Computed values

With DFT-r2SCAN, we obtain for a neutral Rh vacancy defect (next to 10 Pt and 2 Rh) in tetragonal Pt5Rh3 (I4/mmm, #139) (32-atom host supercell) a density of states within about 0.4 eV of the Fermi level of 1.518 states/eV per atom.
With r2SCAN+SOC, we obtain for BAlSb2 (R3m) a density of states within about 0.4 eV of the Fermi level of 0.053 states/eV per atom.
With rev-vdW-DF2, we obtain for Fe substituting for Mo in TiMoS4 (P-6m2) (1 in 4) (remark: doubtful) a density of states within about 0.4 eV of the Fermi level of 0.361 states/eV per atom and a spin polarisation near the Fermi level of 14.57 %.
With DFT-PBE, we obtain for cubic C4SiTa3 (P-43m, #215) a density of states within about 0.4 eV of the Fermi level of 0.554 states/eV per atom and an energy of mixing from SiC and TaC in the F-43m structure of 251.7 meV/atom.
With DFT (LDA), we obtain for a neutral Ge-on-Si antisite (next to 1 Ge and 3 Sn) in Sn2GeSi (P3m1) (32-atom cell) a density of states within about 0.4 eV of the Fermi level of 0.148 states/eV per atom.
Calculations on a neutral Cu vacancy (site 1 of 2) in 4H-Cu (P63/mmc) (36-atom cell) with DFT (LDA) yield a density of states within about 0.4 eV of the Fermi level of 0.280 states/eV per atom.
With DFT-r2SCAN, we obtain for a neutral Ni vacancy (site 4 of 4) in Ni4SiGe3 (Pm) (32-atom cell) a density of states within about 0.4 eV of the Fermi level of 0.293 states/eV per atom.
With DFT-PBEsol, we obtain for orthorhombic NbSi8TaTi2V4 (Amm2, #38) a density of states within about 0.4 eV of the Fermi level of 0.617 states/eV per atom and an energy of mixing from TiV2NbSi4 and TiV2TaSi4 in the Pmm2 structure of -0.076 meV/atom.